DFT results

* Nb$_{4}$CP$_{3}$ [#47], at 20 GPa: DFT-PBE mean density of states in a window of roughly ±0.2 eV centred on E$_{F}$ 0.513 states/eV per atom
* TiPbSr$_{2}$O$_{6}$ [#99], +1% uniaxial strain along [100]: DFT-PBEsol (remark: doubtful) hole effective mass m$_{h}$* harmonically averaged over directions 1.436 m0
* Co2PtNi5 [Cmmm]: DFT-PBEsol net spin moment 0.9 μB per atom
* GaAlSb2 [R3m]: SevenNet-0 (machine-learned potential) formation enthalpy -0.2 eV per atom
* Al$_{5}$BN$_{6}$ [#146]: PBE0@PBE calculated band gap 6.4 eV
* MnFeNi2 [P4/mmm], -2% biaxial strain in the (001) plane: DFT-PBEsol net spin moment 0.0 μB per atom
* PbSbO$_{3}$ [#221]: PW91 mean density of states in a window of roughly ±0.2 eV centred on E$_{F}$ 0.143 states/eV per atom
* MnNiF4 [Cmmm], +2.25% biaxial strain in the (100) plane: DFT-PBEsol a 6.588 Å, unit cell dimension b 6.874 Å, c lattice constant 3.217 Å, density 4.322 g/cm^3, mean nearest-neighbor separation 2.040 Å, smallest first-neighbour distance of nickel 2.044 Å
* SnNbSr$_{2}$O$_{6}$ [#83]: MACE-MPA-0 (machine-learned potential) Voigt–Reuss–Hill shear modulus 70.22 GPa, Young's modulus (Voigt–Reuss–Hill average) 177.4 GPa, c$_{11}$ 198.4 GPa, c$_{12}$ 81.43 GPa, c$_{13}$ 78.54 GPa, c$_{33}$ 254.5 GPa
* HgPbS$_{2}$ [#156]: DFT (LDA) calculated band gap 0.6 eV
* CoPdSi$_{4}$ [#123], +2.25% biaxial strain in the (001) plane: DFT (LDA) mean density of states in a window of roughly ±0.2 eV centred on E$_{F}$ 0.210 states/eV per atom
* K$_{6}$NI$_{3}$ [#225]: DFT-PBEsol cell volume per atom 42 A^3/atom
* MnP-type NiGe, +2% biaxial strain in the (001) plane: MS2 mean density of states in a window of roughly ±0.2 eV centred on E$_{F}$ 0.266 states/eV per atom
* In3Sn [I4/mmm]: AM05 calculated band gap 0.0 eV
* NiIrGe [P4/nmm], on the lattice of RuIrGe: DFT-PBEsol mean density of states in a window of roughly ±0.2 eV centred on E$_{F}$ 0.976 states/eV per atom
* CuMn [#166]: DFT (LDA) (remark: doubtful: it includes the strain energy of another functional's geometry) formation enthalpy 0.3 eV per atom